DFT results

rev-vdW-DF2 run on monoclinic Hf4S2Se5Te [Pm], neutral vacant Te site, 48-atom cell, from the pure elements (remark: doubtful: it includes the strain energy of another functional's geometry) finished: formation energy = 2.36 eV
DFT-PBEsol run on tetragonal GaAl2N3 [P4/nmm], substitutional P impurity at the N site (next to 5 Al and 1 Ga), 1 in 24 finished: substitution energy = 5.27 eV